Calculated properties

We ran hybrid DFT (HSE06) on CaSSe$_{2}$Sn$_{2}$ (Amm2) (remark: doubtful: the cell and its end members may not have kept one structure) and found that its enthalpy of mixing ΔH$_{mix}$ from the I4/mmm end members CaSn$_{2}$S$_{3}$ and CaSn$_{2}$Se$_{3}$ is 5.435 meV atom⁻¹.